Simulation summary

At the DFT-HSE06 level, ordered MgS₀.₄Te₀.₆ (space group No. 119) shows a theoretical band gap of 3.1 eV.
At the DFT-HSE06 level, CaAg2Ge2 (space group I4/mmm) (+2% uniaxial strain along [110], other dimensions held) shows a theoretical band gap of 0.0 eV.
At the HSE06+D3(BJ) level, CO2 (space group R-3c) (at 1 GPa) shows a theoretical band gap of 8.5 eV.
According to DFT-HSE06, ordered Sr₂.₅Ca₀.₅Ag₂Hg (space group No. 12) (on the lattice of Sr5CaAg4Zn2) has a theoretical band gap of 0.0 eV.
According to BEEF-vdW, CsMgSbBr₆ (space group No. 149) (at 1.5 GPa) has a theoretical band gap of 2.9 eV.
According to sX-LDA, TaZnAl (space group No. 129) has a theoretical band gap of 0.0 eV.
At the B1WC level, NaLuO2 (space group P63/mmc) (+1% uniaxial strain along [1-100]) shows a theoretical band gap of 5.0 eV.
According to LDA (VWN), Sn2Ge2SSe3 (space group Pm) has a theoretical band gap of 0.6 eV.
According to HLE17, ordered Zr₀.₅Ti₀.₅S₃ (space group No. 6) (+1.8% shear strain between [010] and [001]) has a theoretical band gap of 1.0 eV.
At the DFT-HSE06 level, ordered Cd₀.₂Zn₀.₈S₀.₆Te₀.₄ (space group No. 160) (at 4 GPa) shows a theoretical band gap of 1.4 eV.
At the DFT-HSE06 level, ordered Mg₂Ta₀.₅Nb₀.₅N₃ (space group No. 5) shows a theoretical band gap of 2.0 eV.
According to mTASK, L12 Pd₃Sn has a theoretical band gap of 0.0 eV.